Simulation summary

When an F atom (bonded to Hf of the surface) of reacted CF2 (split into CHF (with H from the slab, on O) and F (on Hf)) on hydroxylated (-111) surface of monoclinic HfO2 with 2.3 terminal and 2.3 bridging OH groups per nm² (adsorbed at a surface density of 0.76 × 10¹⁴ per cm²) is calculated with HSE06 ΔSCF on r²SCAN+rVV10 geometries (remark: not checked against measurements; other products may be lower), the F 1s core-electron binding energy shift (ΔCEBE) relative to F bound to C in an isolated CF2 molecule is -6.21 eV.

When one impact of a neutral 14 eV Ar atom on graphite (0001) (θi = 60° from the normal, impact parameters b1 = 1.79 Å and b2 = 1.37 Å (both top-layer C), Ts = 0 K) is calculated with r²SCAN molecular dynamics (remark: not checked against measurements; one trajectory, not a mean), the final kinetic energy of the scattered Ar atom is 9.53 eV, the retained energy fraction of reflected Ar is 68.0 %, the exit angle of the scattered Ar from the surface normal is 66 degrees and the scattering angle of reflected Ar relative to the incident direction is 54 degrees.

When a freestanding (0001) thin film (t = 1.71 nm) of elemental ruthenium (P63/mmc, #194) (8-atomic-layer slab, ordered H adsorption on the top side at a coverage of 7.9 × 10¹⁴ atoms/cm², conduction along [1-100] at 300 K) is calculated with r2SCAN (remark: not checked against measurements), the ballistic conductance per width G/W at -0.2 eV relative to the Fermi level is 30.5 G₀/nm, the ballistic conductance per width G/W at -0.1 eV relative to the Fermi level is 31.0 G₀/nm, the ballistic conductance per width G/W at +0.1 eV relative to the Fermi level is 31.1 G₀/nm and the ballistic conductance per width G/W at +0.2 eV relative to the Fermi level is 32.8 G₀/nm.

When the reaction SiClI* → SiI* + Cl* on Si-terminated C49-TiSi2(021) (axes a < c < b) is calculated with harmonic transition-state theory on rev-vdW-DF2 (remark: this method missed its lab check on barriers; the saddle has no imaginary mode on a rigid slab; the surface itself rearranges), the log10(kf/s⁻¹) at 200 °C is 10.2, the log10(kf/s⁻¹) at 300 °C is 10.6, the log10(kf/s⁻¹) at 400 °C is 10.8 and the lg(k_rev/s⁻¹) at 300 °C, site-normalised, unit coverages is 4.3.